First-principles data

wurtzite GaN in P63mc, interstitial Si, charge +2, no free-carrier scattering, 1e20 defects/cm³ by r2SCAN + T-matrix and Boltzmann transport (remark: this method missed its lab check on dopants that give free carriers; the defect's scattering is probably a little low; its structure depends on the supercell's size) → ⟨τph-def⁻¹⟩ at 1 THz 0.12 ns⁻¹, ⟨τph-def⁻¹⟩ at 1.5 THz 0.72 ns⁻¹, ⟨τph-def⁻¹⟩ at 2 THz 2.9 ns⁻¹, ⟨τph-def⁻¹⟩ at 3 THz 66 ns⁻¹, ⟨τph-def⁻¹⟩ at 4 THz 100 ns⁻¹, ⟨τph-def⁻¹⟩ at 6 THz 120 ns⁻¹
3C-SiC, C-site vanadium, charge state +1, 2 unpaired electrons, off-site V resembling a vacancy-interstitial pair, free-carrier scattering neglected, defect concentration 1 × 10²⁰ cm⁻³ by PBEsol (partly with r2SCAN force constants) + T-matrix and Boltzmann transport (remark: the same calculation in r2SCAN missed its lab check on dopants that give free carriers; the defect's scattering is probably a little low; leaves out scattering by the defect's spin or reorientation; sensitive to a small gap between the defect's levels) → ⟨τph-def⁻¹⟩ at 2 THz 2.3 ns⁻¹, ⟨τph-def⁻¹⟩ at 3 THz 250 ns⁻¹, ⟨τph-def⁻¹⟩ at 4 THz 41 ns⁻¹, ⟨τph-def⁻¹⟩ at 6 THz 210 ns⁻¹, ⟨τph-def⁻¹⟩ at 8 THz 210 ns⁻¹, ⟨τph-def⁻¹⟩ at 12 THz 210 ns⁻¹
MgO, interstitial P (P_{i}), q = -1, defect density 1×10²⁰ cm⁻³, without phonon-carrier scattering by r2SCAN + T-matrix and Boltzmann transport (remark: this method missed its lab check on dopants that give free carriers; the defect's scattering is probably a little low) → ⟨τph-def⁻¹⟩ at 2 THz 18 ns⁻¹, ⟨τph-def⁻¹⟩ at 3 THz 160 ns⁻¹, ⟨τph-def⁻¹⟩ at 4 THz 420 ns⁻¹, ⟨τph-def⁻¹⟩ at 6 THz 430 ns⁻¹, ⟨τph-def⁻¹⟩ at 8 THz 240 ns⁻¹, ⟨τph-def⁻¹⟩ at 12 THz 320 ns⁻¹
zincblende BP, B-site Cr (Cr_{B}), q = -1, defect density 1×10²⁰ cm⁻³, without phonon-carrier scattering by PBEsol (partly with r2SCAN force constants) + T-matrix and Boltzmann transport (remark: the same calculation in r2SCAN missed its lab check on dopants that give free carriers; from a small supercell, whose images affect the defect strongly) → ⟨τph-def⁻¹⟩ at 1.5 THz 0.17 ns⁻¹, ⟨τph-def⁻¹⟩ at 2 THz 0.60 ns⁻¹, ⟨τph-def⁻¹⟩ at 3 THz 4.4 ns⁻¹, ⟨τph-def⁻¹⟩ at 4 THz 41 ns⁻¹, ⟨τph-def⁻¹⟩ at 6 THz 140 ns⁻¹, ⟨τph-def⁻¹⟩ at 8 THz 150 ns⁻¹